Simulation summary

crystal & space group & functional & remark & calculated band gap [eV] \\
\hline
OsPbF6 & R-3 & hybrid DFT (HSE06) & doubtful & 2.0 \\
ordered Rb2Zn0.5Cd0.5Si0.5Sn0.5 & Cm & DFT (r2SCAN) & - & 0.5 \\